DFT results

Q: What does DFT (r2SCAN) give for NaC10NF14 [P-1]?
A: The D_calc is 2.24 g/cm^3, the E_hull (compound itself excluded from the hull) is 274 meV per atom and the E_coh per atom is 4.84 eV atom⁻¹.

Task: estimate the r2SCAN+rVV10 result for the (001) surface of Pd5HgZn2 [I4/mmm].
Answer: surface energy per unit area 1.68 J m⁻²

Q: What does r2SCAN+U give for Na4CuO3 [Cc, monoclinic] (remark: without scattering by spins)?
A: The a-axis lattice thermal conductivity κ_lat at 300 K (r2SCAN+U, phonon BTE) is 1.01 W m-1 K-1, the lattice contribution to the thermal conductivity along b at 300 K (Peierls–Boltzmann equation, r2SCAN with a Hubbard U correction) is 1.12 W m-1 K-1, the phonon thermal conductivity in the c direction at 300 K from the BTE with r2SCAN+U force constants is 1.18 W m-1 K-1, the largest eigenvalue of κ_lat (r2SCAN+U, phonon BTE, T = 300 K) is 1.20 W m-1 K-1 and the average κ_L at 300 K without isotope scattering (r2SCAN+U, phonon BTE) is 1.11 W m-1 K-1.

Q: What does r2SCAN, with independent particles give for Hf4ON [P21/c, monoclinic]?
A: The optical constant k of the film at 248 nm is 1.83 and the film n at 248 nm is 2.12.

Task: estimate the DFT (r2SCAN) result for NiIr3O6 [P2/m, monoclinic].
Answer: largest atomic magnetic moment 1.57 μ_B, magnetisation μ_0M 0.17 T, magnitude of the spin polarization at the Fermi level 50 % and energy advantage of parallel spin alignment over the best alternative arrangement 12 meV per magnetic atom

Task: estimate the DFT (r2SCAN) result for the (110) surface of Zr4Al5 [I4/mmm].
Answer: WF 4.18 eV

Q: What does DFT (r2SCAN) give for La3YTi4O14 [R-3m, rhombohedral]?
A: The ε_elec from r2SCAN is 5.54.

Q: What does DFT (r2SCAN) give for the (0001) surface of ilmenite NaBiO3 [R-3]?
A: The surface energy per unit area is 0.33 J m⁻².